non-crystalline In2O3, O atom (bonded to 4 In; 3.55 Å from the defect) at an O vacancy holding one H (charge +1; as H on metal; the missing O was bonded to 3 In; nearest metals In at 2.0 Å, In at 2.2 Å, In at 2.5 Å, In at 3.2 Å and In at 3.7 Å) by r2SCAN meta-GGA (remark: such values missed their lab check; a learned potential made the glass) => NQCC C_Q for ¹⁷O 2.42 MHz, ηQ 0.62
a-InGaZnO (In:Ga:Zn = 5:1:3), O atom (bonded to 2 In and 1 Ga at 1.88 to 2.21 Å), defect-free, quenched sample 2 by r2SCAN with semicore states (remark: such values missed their lab check; a learned potential made the glass) => NQCC C_Q for ¹⁷O 4.19 MHz
low-density amorphous InGaZnO4 (5.24 g/cm³), O atom (bonded to 2 In and 2 Ga; to 1 In and 2 Ga without the defect; 3.84 Å from the defect) at interstitial H (charge -1; as a hydroxyl; nearest metals In at 2.4 Å, In at 2.5 Å, Zn at 2.6 Å, Zn at 2.8 Å and Ga at 3.1 Å) by r2SCAN meta-GGA (remark: such values missed their lab check; a learned potential made the glass; metals trap two of the electrons, and in HSE06 such forms are almost never as stable as charge +1; includes a lasting rearrangement of the glass) => NQCC C_Q for ¹⁷O -4.68 MHz, ηQ 0.40
amorphous In-Ga-Zn oxide (In:Ga:Zn = 2:2:1), O atom (bonded to 1 In and 2 Ga at 1.85 to 2.05 Å), defect-free, quenched sample 8 by r2SCAN with semicore states (remark: such values missed their lab check; a learned potential made the glass) => NQCC C_Q for ¹⁷O 4.73 MHz
a-InGaZnO (In:Ga:Zn = 4:2:3), O atom (of a hydroxyl; neighbours Zn at 1.98 Å (which has 5 O), In at 2.23 Å (5 O), In at 2.38 Å (6 O); H at 0.973 Å; 0.97 Å from the defect) at interstitial H (charge -1; as a hydroxyl; nearest metals Zn at 2.4 Å, In at 2.6 Å, In at 2.6 Å, In at 3.0 Å and In at 3.0 Å) by HSE06 on r2SCAN geometries (remark: such values missed their lab check; a learned potential made the glass; it may ionize in a larger cell; metals trap two of the electrons, and in HSE06 such forms are almost never as stable as charge +1; includes a lasting rearrangement of the glass; the sign means little, as η is near 1) => NQCC C_Q for ¹⁷O -6.01 MHz, ηQ 0.95
a-InGaZnO (In:Ga:Zn = 3:1:1), O atom (bonded to 4 In at 2.14 to 2.31 Å), defect-free, quenched sample 2 by HSE06 on r2SCAN geometries (remark: such values missed their lab check; a learned potential made the glass) => NQCC C_Q for ¹⁷O 1.79 MHz
a-InGaZnO (In:Ga:Zn = 5:1:6), O atom (neighbours Ga at 1.85 Å (which has 4 O), Zn at 2.03 Å (4 O), In at 2.12 Å (5 O); 3.22 Å from the defect) at an O vacancy (charge 0; the missing O was bonded to 3 In; nearest metals In at 1.3 Å, In at 2.2 Å, In at 3.0 Å, Zn at 3.3 Å and In at 3.3 Å) by LAK on r2SCAN geometries (remark: such values missed their lab check; a learned potential made the glass; includes a lasting rearrangement of the glass) => NQCC C_Q for ¹⁷O 5.19 MHz, ηQ 0.14
a-InGaZnO (In:Ga:Zn = 1:1:2), O atom (bonded to 4 Zn; 3.32 Å from the defect) at interstitial H (charge -1; as a hydroxyl; nearest metals Ga at 2.3 Å, Zn at 2.4 Å, Zn at 2.5 Å, Zn at 2.5 Å and In at 3.1 Å) by LAK on r2SCAN geometries (remark: such values missed their lab check; a learned potential made the glass; it may ionize in a larger cell; metals trap two of the electrons, and in HSE06 such forms are almost never as stable as charge +1; the sign means little, as η is near 1) => NQCC C_Q for ¹⁷O 2.14 MHz
a-InGaZnO (In:Ga:Zn = 1:3:2), O atom (bonded to 1 In and 2 Ga at 1.86 to 2.18 Å), defect-free, quenched sample 3 by r2SCAN meta-GGA (remark: such values missed their lab check; a learned potential made the glass) => NQCC C_Q for ¹⁷O 4.54 MHz, ηQ 0.33
amorphous Ga-Zn-O with Ga:Zn = 5:1, O atom (bonded to 3 Ga at 1.84 to 1.93 Å) (the lower in coupling of 2 such), defect-free, quenched sample 2 by LAK on r2SCAN geometries (remark: such values missed their lab check; a learned potential made the glass) => NQCC C_Q for ¹⁷O 4.57 MHz
a-InGaZnO (In:Ga:Zn = 1:3:6), O atom (bonded to 4 Zn; 3.15 Å from the defect) at an O vacancy (charge +2; the missing O was bonded to 1 Ga and 3 Zn; nearest metals Zn at 1.9 Å, Zn at 2.4 Å, Ga at 2.8 Å, Zn at 3.0 Å and Zn at 3.1 Å) by r2SCAN meta-GGA (remark: such values missed their lab check; a learned potential made the glass) => NQCC C_Q for ¹⁷O 3.36 MHz, ηQ 0.84
amorphous In-Ga oxide (In:Ga = 1:1), O atom (bonded to 1 In and 2 Ga; 3.40 Å from the defect) at an O vacancy (charge +2; the missing O was bonded to 2 In and 1 Ga; nearest metals In at 2.2 Å, In at 2.4 Å, Ga at 2.8 Å, Ga at 3.1 Å and Ga at 3.4 Å) by LAK on r2SCAN geometries (remark: such values missed their lab check; a learned potential made the glass; includes a lasting rearrangement of the glass) => NQCC C_Q for ¹⁷O 3.58 MHz
amorphous Ga-Zn-O with Ga:Zn = 1:1, O atom (bonded to 2 Ga and 1 Zn at 1.85 to 1.94 Å), defect-free, quenched sample 1 by LAK on r2SCAN geometries (remark: such values missed their lab check; a learned potential made the glass) => NQCC C_Q for ¹⁷O 4.38 MHz
a-InGaZnO (In:Ga:Zn = 3:1:2), O atom (bonded to 2 In, 1 Ga and 1 Zn; to 1 In, 1 Ga and 1 Zn without the defect; 3.07 Å from the defect) at an O vacancy (charge +2; the missing O was bonded to 2 In and 1 Ga; nearest metals In at 2.2 Å, In at 2.5 Å, Ga at 3.0 Å, Ga at 3.1 Å and In at 3.3 Å) by r2SCAN meta-GGA (remark: such values missed their lab check; a learned potential made the glass; includes a lasting rearrangement of the glass; the sign means little, as η is near 1) => NQCC C_Q for ¹⁷O -1.94 MHz, ηQ 0.95
amorphous Ga-Zn-O with Ga:Zn = 1:5, O atom (bonded to 1 Ga and 2 Zn; 3.58 Å from the defect) at interstitial H (charge -1; as a hydroxyl; nearest metals Ga at 2.4 Å, Zn at 2.5 Å, Zn at 2.5 Å, Zn at 2.6 Å and Zn at 3.0 Å) by HSE06 on r2SCAN geometries (remark: such values missed their lab check; a learned potential made the glass; it may ionize in a larger cell; metals trap two of the electrons, and in HSE06 such forms are almost never as stable as charge +1; includes a lasting rearrangement of the glass) => NQCC C_Q for ¹⁷O 5.37 MHz